DFT results

bare Rh(111), reaction SiMe3(NMe2) → C5H14NSi* + H* (by C-H scission; SiMe3(NMe2) = (dimethylamino)trimethylsilane), 0.99 nm² cell; r2SCAN+rVV10 (remark: r2SCAN+rVV10's magnetism here may be an artefact); Bader charge on the reacting Rh atom in the transition state 0.04 e; Bader charge on the reacting C atom in the transition state -0.91 e; Bader charge on the reacting H atom in the transition state 0.04 e